Computed values

We ran RPBE ΔSCF on r2SCAN+rVV10 geometries on a surface Cu atom (bonded to 9 Cu, and to O of the adsorbate; 0.1 Å above the adsorbate-free surface's top heavy atom) beside intact adsorbed PO(OMe)3 on bare Cu(111) slab (θ = 1.14 nm⁻²) (remark: its lab check passed, but had no case like this) and found that its core-level Cu 2p3/2 binding energy (from the Fermi level, calibrated to one measured line) is 932.42 eV and its core-level Cu 2p3/2 binding-energy shift (relative to the substrate's own line) is -0.39 eV.